According to PET-OMAD-S (machine-learned potential), Ge4Te3Se (R-3m, rhombohedral) (remark: doubtful: it includes the strain energy of another functional's geometry) has an energy of mixing from GeTe and GeSe in the R-3m structure of 5.663 meV/atom.